Calculated properties

PBEsol gives MnAu (space group Pm-3m) a density of 13.55 g/cm³, a mean distance to the nearest neighbour of 2.717 Å, a lattice constant a of 3.137 Å and a mean distance from the Au site to its 12 nearest neighbours of 2.857 Å. As measured, MnAu (Pm-3m) has a = 3.255 Å (β, CsCl type).
PBEsol gives GaScYN3 (space group P3m1) an elastic constant C13 of 100.2 GPa, an elastic constant C33 of 378.1 GPa, an elastic constant C44 of 79.14 GPa, a Poisson's ratio (Hill average) of 0.319, a longitudinal speed of sound in a polycrystal of 7.173 km/s and a transverse speed of sound in a polycrystal of 3.695 km/s.